- Sr2RuNbO6 in P4/mmm, +2% uniaxial strain along [001]: r²SCAN electronic density of states near the Fermi level (within about 0.2 eV) 0.165 states/eV per atom, spin polarization around the Fermi energy -98.47 %, maximum site-projected spin moment 0.790 Bohr magnetons
- SrAgFeO3 in P2/m: SevenNet-0 (machine-learned potential) lowest optical-branch frequency at the BZ center (negative for an imaginary mode) -143.6 cm⁻¹
- MgCdTi4O8 in F-43m: MACE-MPA-0 (machine-learned potential) isotropic shear modulus μ (Hill approximation) 35.41 GPa, E_VRH 98.81 GPa, elastic stiffness c11 197.6 GPa, elastic stiffness c12 136.6 GPa, elastic stiffness c44 39.14 GPa, ν_H 0.395
- hcp Pb in P63/mmc: GGA-PBE (remark: without LO-TO splitting) maximum zone-center phonon frequency (no LO-TO splitting) 64 cm⁻¹